First-principles data

Formula  Space group  Theory  Result
TlSbBr4  C2/c  r2SCAN+rVV10  V$_{zz}$(Tl) 6.06 ×10²¹ V/m²; η$_{Q}$(Tl) 0.73; V$_{zz}$(Sb) -15.7 ×10²¹ V/m²; η$_{Q}$(Sb) 0.24; unsigned quadrupole coupling constant (QCC) of Sb 206 MHz; position of the highest-frequency peak in the antimony NQR spectrum 61.1 MHz
Rb₂KAg₃Bi₂  R3̄m  r2SCAN+rVV10  V$_{zz}$(Rb) 4.64 ×10²¹ V/m²; η$_{Q}$(Rb) 0.00; unsigned quadrupole coupling constant (QCC) of Rb 15.0 MHz; position of the highest-frequency peak in the rubidium NQR spectrum 7.49 MHz; V$_{zz}$(K) -0.189 ×10²¹ V/m²; η$_{Q}$(K) 0.00
GaFeMn$_{4}$  C2/m, #12  r²SCAN  V$_{zz}$(Fe) -2.08 ×10²¹ V/m²; η$_{Q}$(Fe) 0.77; V$_{zz}$(Ga) -2.76 ×10²¹ V/m²; η$_{Q}$(Ga) 0.26; unsigned quadrupole coupling constant (QCC) of Ga 11.4 MHz; position of the highest-frequency peak in the gallium NQR spectrum 5.76 MHz
Ni$_{2}$LaBaP$_{2}$  P$\bar{3}$m1, #164  r²SCAN  V$_{zz}$(Ba) -17.4 ×10²¹ V/m²; η$_{Q}$(Ba) 0.00; unsigned quadrupole coupling constant (QCC) of Ba 99.4 MHz; position of the highest-frequency peak in the barium NQR spectrum 49.7 MHz; V$_{zz}$(La) -6.28 ×10²¹ V/m²; η$_{Q}$(La) 0.00
MnAs3O9  C2221  r2SCAN+U  V$_{zz}$(Mn) -5.87 ×10²¹ V/m²; η$_{Q}$(Mn) 0.21; unsigned quadrupole coupling constant (QCC) of Mn 46.8 MHz; position of the highest-frequency peak in the manganese NQR spectrum 13.9 MHz
ordered CuIn$_{0.5}$Al$_{0.5}$Te$_{2}$  I$\bar{4}$, #82  r2SCAN+rVV10  V$_{zz}$(In) -0.54 ×10²¹ V/m²; η$_{Q}$(In) 0.00; unsigned quadrupole coupling constant (QCC) of In 10.1 MHz; position of the highest-frequency peak in the indium NQR spectrum 1.69 MHz; V$_{zz}$(Al) 0.24 ×10²¹ V/m²; η$_{Q}$(Al) 0.00
RhCeGe  Pnma, #62  r²SCAN  V$_{zz}$(Rh) 13.0 ×10²¹ V/m²; η$_{Q}$(Rh) 0.14; V$_{zz}$(Ge) 6.86 ×10²¹ V/m²; η$_{Q}$(Ge) 0.34; unsigned quadrupole coupling constant (QCC) of Ge 32.5 MHz; position of the highest-frequency peak in the germanium NQR spectrum 5.37 MHz
SrBaGe  Pnma, #62  r²SCAN  V$_{zz}$(Ba) 5.89 ×10²¹ V/m²; η$_{Q}$(Ba) 0.53; unsigned quadrupole coupling constant (QCC) of Ba 33.6 MHz; position of the highest-frequency peak in the barium NQR spectrum 17.6 MHz; V$_{zz}$(Sr) 1.79 ×10²¹ V/m²; η$_{Q}$(Sr) 0.21